| Crystal | Symmetry | measured | Functional | Result |
|---|---|---|---|---|
| Ta6NbRu2 | C2/m | - | r²SCAN | resistivity times mean free path along worst axis 13.6 ×10⁻¹⁶ Ω m² |
| PdPt2Cu6 | R-3m | - | r²SCAN | states at the Fermi level 0.37 per eV per atom |
| AgIn5S8 | P-42m | AgIn5S8 (spinel, Fd-3m): pressure slope of the gap = 47 meV/GPa (298 K, indirect gap, optical absorption) | r2SCAN+rVV10 | gap slope with pressure 20.8 meV/GPa; theoretical gap slope with log volume -0.70 eV; theoretical least direct gap slope with log volume -0.31 eV; hydrostatic bulk modulus 33.7 GPa |
| ReAl6 | Cmcm | - | r²SCAN | permittivity at 633 nm (ε1) 13; permittivity at 633 nm (ε2) 31 |
| KZn2(HPO4)(PO4) | P-1 | - | r²SCAN | theoretical band gap 4.70 eV |
| Sc3RhGa12 | P4/mmm | - | r²SCAN | interband ε2 (3 eV) 17; interband ε2 (5 eV) 9.9 |
| Ti2AgGa | P4/mmm | - | r²SCAN | mean Bader basin volume (Ti) 12.1 Å³; mean Bader basin volume (Ag) 21.2 Å³; mean Bader basin volume (Ga) 19.7 Å³ |
| NaYIn2Br6 | R3 | - | r2SCAN+rVV10 | mean Bader basin volume (Na) 9.3 Å³; mean Bader basin volume (Y) 14.6 Å³; mean Bader basin volume (In) 33.9 Å³; mean Bader basin volume (Br) 40.0 Å³ |